Computed values

At the HSE06 hybrid DFT level, Sn₃Ge₅Se₈ (space group P1) (remark: doubtful: it includes the strain energy of another functional's geometry) shows an energy relative to the Cm order with 75% unlike pairs of -2.945 meV/atom.
At the AM05 level, GeSiO₄ (space group Cc) (remark: doubtful: it includes the strain energy of another functional's geometry) shows an energy relative to the Cm order with 75% unlike pairs of -3.381 meV/atom.